Compound & System & Functional & Remark & ΔE_B(O 1s, initial state) with respect to the pristine-film O average [eV] & Initial-state O 1s core-level binding energy shift relative to the same atom in the defect-free structure [eV] \\
\hline
amorphous Ga-Zn oxide (Ga:Zn = 1:2) & O atom (bonded to 1 Ga and 3 Zn; 3.44 Å from the defect) at an O vacancy (charge +2; the missing O was bonded to 1 Ga and 2 Zn; nearest metals Zn at 1.8 Å, Ga at 1.9 Å, Zn at 2.2 Å, Ga at 3.1 Å and Zn at 3.4 Å) & r2SCAN meta-GGA & not checked against measurements; a learned potential made the glass; includes a lasting rearrangement of the glass; without the cell's charged background, about 0.2 eV higher per unit of positive charge; with the core hole its sign may differ & -0.15 & -0.08 \\
amorphous InGaZnO4 cooled from the melt at 3 K/ps & O atom (bonded to 2 In and 2 Zn; 2.77 Å from the defect) at interstitial H (charge -1; as H on metal; nearest metals Ga at 1.8 Å, In at 1.9 Å, Ga at 2.6 Å, In at 2.8 Å and Zn at 3.5 Å) & r2SCAN meta-GGA & not checked against measurements; a learned potential made the glass; usually not the lowest form at this charge; includes a lasting rearrangement of the glass; without the cell's charged background, about 0.2 eV higher per unit of positive charge; with the core hole its sign may differ & -0.20 & 0.04 \\
amorphous In-Zn-O with In:Zn = 1:1 & O atom (bonded to 1 In and 2 Zn; 2.74 Å from the defect) at interstitial H (charge +1; as a hydroxyl; nearest metals In at 2.4 Å, Zn at 2.4 Å, In at 2.7 Å, Zn at 2.7 Å and In at 2.7 Å) & r2SCAN meta-GGA & not checked against measurements; a learned potential made the glass; without the cell's charged background, about 0.2 eV higher per unit of positive charge; with the core hole its sign may differ & -0.36 & 0.11 \\
amorphous mixed oxide of indium, gallium and zinc in the atomic proportions 1:1:4 & O atom (bonded to 2 In and 2 Zn; 3.23 Å from the defect) at an O vacancy (charge 0; the missing O was bonded to 2 In and 2 Zn; nearest metals In at 1.5 Å, Zn at 1.8 Å, Zn at 2.2 Å, Ga at 3.0 Å and In at 3.1 Å) & r2SCAN meta-GGA & not checked against measurements; a learned potential made the glass; with the core hole its sign may differ & 0.26 & 0.14 \\
amorphous In-Zn-O with In:Zn = 5:1 & O atom (bonded to 3 In; to 4 In without the defect; 2.87 Å from the defect) at interstitial H (charge -1; as a hydroxyl; nearest metals In at 2.6 Å, In at 2.6 Å, In at 2.7 Å, Zn at 2.9 Å and In at 2.9 Å) & r2SCAN meta-GGA & not checked against measurements; a learned potential made the glass; it may ionize in a larger cell; metals trap two of the electrons, and in HSE06 such forms are almost never as stable as charge +1; includes a lasting rearrangement of the glass; without the cell's charged background, about 0.2 eV higher per unit of positive charge; with the core hole its sign may differ & -0.07 & -0.24 \\
amorphous mixed oxide of indium, gallium and zinc in the atomic proportions 5:1:6 & O atom (bonded to 2 In and 2 Zn; 2.76 Å from the defect) at interstitial H (charge +1; as a hydroxyl; nearest metals Zn at 2.4 Å, In at 2.5 Å, In at 2.6 Å, In at 2.7 Å and In at 3.0 Å) & r2SCAN meta-GGA & not checked against measurements; a learned potential made the glass; the structure isn't a minimum in HSE06; without the cell's charged background, about 0.2 eV higher per unit of positive charge; with the core hole its sign may differ & 0.42 & 0.26 \\
amorphous In-Ga-O with In:Ga = 1:1 & O atom (bonded to 1 In and 2 Ga; 2.58 Å from the defect) at interstitial H (charge -1; as H on metal; nearest metals In at 1.8 Å, In at 2.1 Å, Ga at 2.7 Å, In at 3.2 Å and Ga at 3.4 Å) & r2SCAN meta-GGA & not checked against measurements; a learned potential made the glass; usually not the lowest form at this charge; includes a lasting rearrangement of the glass; without the cell's charged background, about 0.2 eV higher per unit of positive charge; with the core hole its sign may differ & -0.62 & -0.16 \\
amorphous In-Zn-O with In:Zn = 1:2 & O atom (bonded to 2 In and 2 Zn; 2.90 Å from the defect) at an O vacancy with one H 3.9 Å away (charge -1; as H on metal; the missing O was bonded to 1 In and 3 Zn; the metals nearest to the vacant site are In at 1.7 Å, Zn at 1.8 Å, In at 2.4 Å, In at 2.5 Å and Zn at 3.2 Å) & r2SCAN meta-GGA & not checked against measurements; a learned potential made the glass; it may ionize in a larger cell; metals trap two of the electrons, and in HSE06 such forms are almost never as stable as charge +1; includes a lasting rearrangement of the glass; without the cell's charged background, about 0.2 eV higher per unit of positive charge; with the core hole its sign may differ & 0.37 & 0.28 \\